One CO2 molecule in amorphous Si28B6P4O75 (BPSG, 3 B : 2 P : 14 Si) (bottleneck in one cell, ring of 4 Si + 1 B + 2 P + 7 O, center 1.7 Å from the closest atom of the pristine glass, closest contact d(C–O) = 2.40 Å) was studied in PBE0-D3(BJ) on r2SCAN+rVV10 geometries (remark: not checked against measurements; the glass is a bond-switching model), where its ETS − E_gas for permeation (TS: highest point of the easiest path through the glass, gas: free-gas reference state) equals 1.56 eV and its diffusion activation energy ED (maximum along the most favourable pathway through the glass, measured from the most stable site) equals 1.84 eV. The bound C–vacancy pair, with the vacancy on the Ti site, in titanium aluminide (space group P4/mmm) (C adjacent to 2 Al and 3 Ti) was studied in r2SCAN (remark: not checked against measurements; run without spin, though r2SCAN would give the crystal moments; a site further from the vacancy may bind it more), where its Eb of interstitial C to the vacancy (no ZPE, Eb > 0 for attraction) equals -0.38 eV and its interstitial C–vacancy binding energy including zero-point energy (positive = attractive) equals -0.37 eV. Within rev-vdW-DF2, the reaction AlHCl* → AlCl* + H* on Al-terminated Al3Ta(110) (remark: this method puts whole depositions too far uphill) is found to have a reaction energy at infinite separation of the adsorbed species of 0.63 eV. Within RPA, the (100) TB in β-Ga2O3 (remark: not checked against measurements; a coarse k-mesh) is found to have an excess energy of the grain boundary per unit area of 0.011 J/m2. Within PBEsol, a F interstitial in gallium(III) nitride (defect charge of -1) is found to have an on-site spring constant k_min of fluorine in the most compliant direction of 11.3 eV/Å², an on-site force constant of F along the intermediate principal axis of 15.0 eV/Å² and a maximum principal value of the onsite force-constant tensor Φii of the fluorine atom of 15.0 eV/Å². Within HSE06 (relaxed in HSE06), O_i in a-In-Ga-O (In:Ga = 1:5) (site optimized at q = 0 to a peroxide unit, with Ga neighbors 1.97 and 2.01 Å from one O and 1.92 and 2.02 Å from the other) (remark: a learned potential made the glass; not checked against measurements, and a related check on crystals missed; one site in one model) is found to have an Ec − ε(0/−1) of 0.62 eV, an Ec − ε(−1/−2) of 1.98 eV, an ε(0/−2) − Ev of 1.78 eV, an ε(0/−1) − Ev of 2.46 eV and an ε(−1/−2) − Ev of 1.10 eV. an O vacancy near the interface of SiO2 on the polar faces of GaN (6.1 Å into the amorphous SiO2 from interface 1, the Ga face, (0001), of GaN against SiO2, total charge 0, reaction: Si-Si + H2O → Si-OH + H-Si) was studied in HISS + transition-state theory with a kT/h prefactor (remark: one path at one site in one model; may include a change elsewhere in the stack; not checked against measurements), where its base-10 logarithm of the zero-point-corrected forward rate in s⁻¹ at 125 °C equals 1.7, its base-10 logarithm of the zero-point-corrected forward rate in s⁻¹ at 400 °C equals 6.5, its log10(k_rev/s⁻¹) with zero-point energy correction at 125 °C equals -35.3 and its log10(k_rev/s⁻¹) with zero-point energy correction at 400 °C equals -15.4. A Ni interstitial in 4H-silicon carbide (space group P63mc) (spin-polarized, total moment 1 μB at charge state +1 and 0 μB at charge state 0) was studied in DD-r2SCAN, where its ΔQ (+1/0) equals 1.30 amu^½ Å and its ΔR_max between charge states +1 and 0 equals 0.13 angstrom.